Calculated properties

We ran hybrid DFT (HSE06) on an O atom in an interstitial position near the boundary between orthorhombic HfO2(100) and amorphous SiO2 (0.1 Å into the orthorhombic HfO2 from interface 1, bonded to 1 Hf + 1 O at charge +1, bonded to 1 Hf + 1 Si at charge -2) (remark: one site in one model; shallow levels aren't counted) and found that its stable charge with the Fermi level at the VBM of orthorhombic HfO2 is 1 e and its stable charge with the Fermi level at the CBM of orthorhombic HfO2 is -2 e.
We ran DFT (r2SCAN) on a hydrogen interstitial in cubic Sc2O3 in #206 (spin magnetic moments of 0 and 1 μB in charge states +1 and 0, respectively) (remark: one charge is never the lowest (negative U); this method missed its lab check) and found that its transition level above valence band (+1/0) is 4.40 eV and its transition level below conduction band (+1/0) is 0.03 eV.
When an O atom (neighbours Zn at 1.98 Å (which has 4 O), In at 2.18 Å (5 O), In at 2.23 Å (6 O), Zn at 2.24 Å (3 O); 3.2 Å from the defect) at an O vacancy (charge 0; the missing O was bonded to 3 Zn; nearest metals Zn at 1.5 Å, Zn at 1.7 Å, Zn at 1.7 Å, Zn at 2.9 Å and Zn at 3.2 Å) in In-Zn-O in the amorphous phase (In:Zn at. ratio 1:2) (1 eV line broadening, absolute energy scale set by the measured peak of ZnO) is calculated with r2SCAN with a full core hole (remark: such values missed their lab check; a learned potential made the glass), the onset of the O K-edge absorption (where the cross-section reaches 0.25 Mb) is 531.50 eV, the centroid of the O K-edge absorption (over 528 to 548 eV) is 538.15 eV, the peak energy of the O K-edge absorption (1st of 2 peaks) is 533.1 eV and the peak energy of the O K-edge absorption (2nd of 2 peaks) is 546.2 eV.
When the band of the Ga-N stretch of NH2 bonded to Ga and Hf (mixed with the Ga-N stretch of NH bonded to Ga and Hf; Hf-N stretch of NH bonded to Ga and Hf; one mode per cell) at the reacting site after the step N-H* + HfCl4 → N-HfCl3* + HCl on (10-10) face of GaN whose topmost Ga atoms each carry one NH2 and whose topmost N atoms each carry one H (in-plane cell area of 1.0 nm²) is calculated with DFT-PBEsol (remark: the product may have lower forms), the harmonic wavenumber is 518 cm-1.
We ran optB88-vdW//rev-vdW-DF2 on cyclo[C(CH3)(SiI2)CHCHCHCH](ads) → MeCp(ads) + SiI2(ads) on HfSi(210) with Si termination (b < c < a setting) (remark: the same calculation in rev-vdW-DF2 missed its lab check) and found that its activation barrier from the adsorbed reactant is 0.90 eV.
We ran LAK on r2SCAN geometries on an O atom (bonded to 3 In; 3.11 Å from the defect) at an O vacancy holding one H (charge -1; as H on metal; the missing O was bonded to 4 In; nearest metals In at 2.0 Å, In at 2.0 Å, In at 2.5 Å, In at 2.5 Å and Zn at 3.4 Å) in amorphous indium gallium zinc oxide with an atomic ratio of In:Ga:Zn = 10:1:1 (remark: such values missed their lab check; a learned potential made the glass; it may ionize in a larger cell; metals trap two of the electrons, and in HSE06 such forms are almost never as stable as charge +1) and found that its quadrupole coupling C_Q of ¹⁷O is 3.59 MHz.
When Ti substituting for Al at the Σ5 (210)[001] symmetric tilt grain boundary in CsCl-type NiAl (1.36 solute atoms per nm²) is calculated with PBEsol + Landauer transport (remark: the same calculation in r2SCAN missed its lab check on pure metals' clean boundaries; may not be converged), the specific resistance added to the clean boundary's is 0.084 fΩ m², the specific resistance is 0.866 fΩ m², the mean electron reflection probability is 47.0 % and the Landauer conductance per area is 0.5424 ×10¹⁵ S/m².
When a substitutional vanadium impurity at the hafnium site in monoclinic HfO2 in #14 (charge -1, spin 1, about C1 symmetry, nucleus: V with 7 O at 2.02 to 2.30 Å, part of the defect and with the most spin) is calculated with hybrid DFT (HSE06) (remark: transition-metal guests' couplings missed their lab check; the orbital term is left out, and may be large), the isotropic ⁵¹V hyperfine coupling a is -141 MHz and the axial ⁵¹V hyperfine coupling b (A∥ = a + 2b) is 22.3 MHz.
We ran RPBE//r2SCAN+rVV10 on the reaction Zr-O-H* + SiH3(NiPr2) → Zr-O-SiH3* + HNiPr2 (next cycle's ligand exchange; following O-H* + ZrCl4 → O-ZrCl3* + HCl and then O-ZrCl3* + H2O → O-ZrCl2(OH)* + HCl and then O-ZrCl2(OH)* + H2O → O-ZrCl(OH)2* + HCl and then O-ZrCl(OH)2* + H2O → O-Zr(OH)3* + HCl; the grafted Zr is bonded to one O and one OH of the surface) on hydroxylated α-cristobalite SiO2(101) (single silanols, 4.9 OH/nm²) (in-plane supercell area of 1.63 nm²) (remark: r2SCAN+rVV10 missed its lab check on barriers; a higher saddle may lie on the way) and found that its activation barrier (largest rise from a minimum to a saddle) is 0.10 eV and its transition-state energy (relative to the separated reactants) is 0.66 eV.
We ran LAK on r2SCAN geometries on a Ga atom (bonded to 4 O; 2.92 Å from the defect) at an O vacancy holding two H (charge 0; as two H on metals; the missing O was bonded to 2 In, 1 Ga and 1 Zn; nearest metals In at 2.0 Å, In at 2.2 Å, Ga at 2.3 Å, Zn at 2.8 Å and Ga at 3.3 Å) in amorphous indium gallium zinc oxide with an atomic ratio of In:Ga:Zn = 3:1:2 (remark: such values missed their lab check; a learned potential made the glass; includes a lasting rearrangement of the glass) and found that its quadrupole coupling C_Q of ⁷¹Ga is -19.0 MHz.
We ran HSE06 ΔSCF on r2SCAN+rVV10 geometries on a surface N atom (bonded to 2 Si, and to Si of the adsorbate; 0.3 Å below the adsorbate-free surface's top heavy atom) beside reacted trisilylamine (split into H6NSi3 (on N and Si) and 3 × H (on Si)) on bare β-Si3N4(0001) (coverage 0.67 per nm²) (remark: its lab check passed, but had no case like this; the surface is metastable, as it has a lower form; other products may be lower) and found that its core-level N 1s binding energy (from the vacuum level of the adsorbate-free surface, calibrated to one measured line) is 403.55 eV and its core-level N 1s binding-energy shift (relative to the substrate's own line) is 0.89 eV.
When iridium interstitial in amorphous TiO2 (q = +3, cell-to-cell mean) is calculated with DD-PBE0 on r2SCAN geometries (remark: not checked against measurements; a learned potential made the glass), the barrier to migrate 10 Å from its lowest site is 3.23 eV.
We ran r2SCAN+rVV10 on r2SCAN geometries on germanium interstitial in amorphous In2O3 (charge +4, Fermi level at the gap centre, ⟨lowest-energy site⟩ averaged over the simulation cells) (remark: not checked against measurements; a learned potential made the glass) and found that its solution energy (against bulk Ge) is -4.62 eV and its solution energy (against a free Ge atom) is -8.67 eV.
We ran optB88-vdW on rev-vdW-DF2 geometries on an ordered monolayer of the carboxylic acid C7HF5O2 (R-COOH → RCOO* + ½ H2, R = pentafluorophenyl) on bare Au(111) (remark: not checked against measurements; without the herringbone reconstruction; a small difference, which magnifies errors) and found that its reaction energy per added molecule (on going from 2.75 to 3.43 per nm², negative if favourable) is -0.9 eV and its reaction energy per added molecule (on going from 3.43 to 3.92 per nm², negative if favourable) is -1.2 eV.
We ran LDA on r2SCAN+rVV10 geometries on wurtzite Al0.67Sc0.33N(0001) sandwiched between short-circuited Co(0001) electrodes (monodomain film with 8 cation planes and abrupt contacts, chemically ordered with the minority cation in zigzag chains, lattice mismatch taken up by straining the hcp Co) (remark: not checked against measurements; an electrode reconstructed) and found that its out-of-plane electric field in the film (negative if it opposes the polarization) is 0.3 MV/cm.
When O_As near the interface of Al2O3 on In0.5Ga0.5As(001) with As termination (at 4.4 Å into In0.5Ga0.5As off interface 1, the As-terminated In0.5Ga0.5As (001) upper face bordering Al2O3, with bonds to 2 Ga and 2 In) is calculated with hybrid DFT (HSE06) (remark: one site in one model), the net spin moment (charge state -1) is 0.00 μB, the length of the O atom's shortest bond, to Ga (charge state -1) is 1.927 Å and the intrinsic atomic orbital (IAO) charge of the O atom (charge state -1) is -0.76 e.
We ran DFT-PBEsol on randomly placed interstitial O atoms in ZrSi2 (zirconium silicide) in #63 (N_defects/N_sites = 5.9/100) and found that its shortest distance from O to the nearest O is 3.07 Å, its shortest distance from O to the nearest Zr is 2.08 Å, its shortest distance from O to the nearest Si is 1.65 Å, its shortest distance from Zr to the nearest Zr is 3.50 Å, its shortest distance from Zr to the nearest Si is 2.60 Å and its shortest distance from Si to the nearest Si is 2.32 Å.
We ran LAK on r2SCAN geometries on a Ga atom (bonded to 4 O; 3.24 Å from the defect) at an O vacancy holding two H (charge 0; as two H on metals; the missing O was bonded to 1 In, 1 Ga and 2 Zn; nearest metals Ga at 1.8 Å, Zn at 2.1 Å, In at 2.4 Å, Zn at 2.6 Å and Ga at 3.3 Å) in amorphous indium gallium zinc oxide with an atomic ratio of In:Ga:Zn = 1:1:4 (remark: such values missed their lab check; a learned potential made the glass) and found that its quadrupole coupling C_Q of ⁷¹Ga is -13.4 MHz.
We ran rev-vdW-DF2 on an ordered monolayer of the sulfonic acid C4H10O3S (R-SO3H → RSO3* + H*, R = butyl, H* on a surface anion) on β-Ga2O3, clean (010) surface (4.37 molecules/nm², 3 per cell) (remark: not checked against measurements; the uncoated surface has a lower, rebuilt form) and found that its reaction energy per molecule (from the uncoated surface and the gas, negative if favourable) is -2.93 eV and its reaction energy per area (from the uncoated surface and the gas, negative if favourable) is -12.8 eV/nm².
We ran RPBE on As segregant at the N-terminated Cu(111)/TiN(111) coincidence interface (0.66 nm² of interface per solute atom, surface cell ratio 4:3, relative rotation 30°, residual TiN strain -2.4% / -2.4%) (remark: the same calculation in r2SCAN missed its lab check; an idealized interface, with no sites tried inside the TiN) and found that its Rice-Wang change in the work of separation per solute atom (negative if embrittling) (solute on the Cu fracture surface) is -1.09 eV.
When a free-standing 0.65 nm thick (110) film of Ru2Al3 intermetallic in #139 (3-layer slab at 300 K, current in the [1-10] direction) is calculated with RPBE on rescaled r2SCAN geometries (remark: not checked against measurements), the ballistic conductance per width is 5.60 G₀/nm, the ballistic conductance per cross-sectional area is 0.656 ×10¹⁵ S/m², the ratio to the bulk's ballistic conductance per area is 1.31 and the ratio to the bulk's conductivity (at the same constant relaxation time) is 0.906.
We ran RPBE on Zn diffusion along the (11-24)[1-100] symmetric tilt grain boundary in hcp Ru (remark: the same calculation in r2SCAN missed its lab check) and found that its activation energy including any defect formation (along [1-100]) is 2.81 eV, its activation energy including any defect formation (along [22-4-3]) is 2.51 eV, its activation energy in the easiest direction minus the bulk's is -1.89 eV and its activation energy in the easiest direction minus the bulk's, plus the segregation energy is -2.63 eV.
When an O atom (bonded to 2 Ga; to 3 Ga without the defect; 1.44 Å from the defect) at interstitial H (charge +1; as a hydroxyl; nearest metals Ga at 2.3 Å, Ga at 2.6 Å, Ga at 2.8 Å, Ga at 2.8 Å and Ga at 2.8 Å) in amorphous In-Ga oxide (In:Ga = 1:5) is calculated with LAK on r2SCAN geometries (remark: such values missed their lab check; a learned potential made the glass; the sign means little, as η is near 1), the quadrupole coupling C_Q of ¹⁷O is 5.13 MHz.
We ran DFT (r2SCAN) on an O atom (bonded to 3 In; 3.31 Å from the defect) at an O vacancy with one H 2.4 Å away (charge -1; as H on metal; the missing O was bonded to 1 In, 1 Ga and 2 Zn; the metals nearest to the vacant site are Zn at 1.5 Å, Zn at 1.6 Å, In at 2.0 Å, Ga at 3.0 Å and Ga at 3.6 Å) in amorphous indium gallium zinc oxide with an atomic ratio of In:Ga:Zn = 1:1:2 (remark: not checked against measurements; a learned potential made the glass; it may ionize in a larger cell; metals trap two of the electrons, and in HSE06 such forms are almost never as stable as charge +1; includes a lasting rearrangement of the glass; without the cell's charged background, about 0.2 eV higher per unit of positive charge; with the core hole its sign may differ) and found that its initial-state O 1s binding-energy shift (relative to its element's mean in the defect-free film) is -0.22 eV and its initial-state O 1s binding-energy shift (relative to the same atom without the defect) is 0.05 eV.